formula	space group	functional	remark	formation energy [eV/atom]
GaAlInB₅N₈	#6	DFT-LDA	doubtful: it includes the strain energy of another functional's geometry	-0.9
Pb4TeS3	Pm-3m	DFT-LDA	-	-0.5
ScInAlGaN₄	#10	DFT (PBE)	doubtful: it includes the strain energy of another functional's geometry	-0.6
HfVO4	Pc	DFT (PBE)	-	-2.9
InGa₂Al₂N₅	#8	DFT (PBEsol)	-	-0.8
GaAl₅As₅P	#6	DFT-LDA	doubtful: it includes the strain energy of another functional's geometry	-0.4
TiMoC	#119	DFT (PBEsol)	-	-0.4
In₃Ga₂P₂As₃	#160	TPSS	doubtful: it includes the strain energy of another functional's geometry	-0.2
MgZn3S4	P3m1	PBE+D3(BJ)	doubtful: it includes the strain energy of another functional's geometry	-1.0
ZrTiH₂	#6	SevenNet-l3i5 (machine-learned potential)	-	-0.4
Cs₂PbCdBr₆	#123	TPSS	doubtful: it includes the strain energy of another functional's geometry	-1.4
CuPt-ordered Ga₂PAs	#160	SCAN	doubtful: it includes the strain energy of another functional's geometry	-0.4